## Co$_{8}$Ni$_{23}$Cu in P4/mmm, tetragonal
DFT (r2SCAN) results
largest atomic magnetic moment: 2.09 μB
μ_0M_s: 1.11 T
magnitude of the spin polarization at the Fermi level: 78 %
energy by which FM order is favored over the best competing order: 68 meV per magnetic atom

## CrVMoO$_{7}$ in P$\bar{1}$, triclinic
r2SCAN+U results
largest atomic magnetic moment: 2.34 μB
μ_0M_s: 0.00 T
energy by which FM order is favored over the best competing order: -5 meV per magnetic atom